DFT results

Cs2Rb2AgAu3S2Se2 in P1 by r2SCAN → mixing energy relative to CsRbAg2SSe and CsRbAu2SSe in the Amm2 structure -5.429 meV atom⁻¹